Formula & Symmetry & Method & Result \\
\hline
PdNiRb$_{2}$Cl$_{6}$ & Fm$\bar{3}$m, No. 225 & r2SCAN+U & atomic volume 24.0 Å³/atom \\
PuAc$_{3}$K$_{4}$O$_{8}$ & R$\bar{3}$m, No. 166 & r2SCAN & Pu spin moment magnitude (with SOC) 4.28 μB; total spin moment (SOC included) 4.85 μB per formula unit \\